crystal; space group; case; theory; remark; result
Ag2InZr; P4mm, tetragonal; -; DFT (r2SCAN); -; "cell parameter a 3.193 Å; c-axis lattice parameter 7.713 Å; crystal density 8.907 g/cm3; average nearest-neighbour interatomic distance 2.915 Å"
AgCu2I4; P-42m, tetragonal; +2.4% equibiaxial strain in (001); PET-MAD-S 1.6 (machine-learned potential); -; average volume per atom 33 Å³ per atom
CaIPSr; R3m, rhombohedral; -; DFT (PBEsol); -; average volume per atom 31 Å³ per atom
SrCdC2N4; R-3m; 2 + 2 superlattice; optB88-vdW; doubtful: it includes the strain energy of another functional's geometry; E_f -0.6 eV/atom
Cu2InNi; P4/mmm, tetragonal; -; DFT (PBEsol); -; average volume per atom 13 Å³ per atom
HfIn2MgO6; R3, rhombohedral; -; SCAN; doubtful: it includes the strain energy of another functional's geometry; E_f -2.7 eV/atom
Au4PdY; F-43m, cubic; -; hybrid DFT (HSE06); -; calculated band-gap energy 0.0 eV
GaAlPBi; Pmm2; -; BLYP; -; average volume per atom 28 Å³ per atom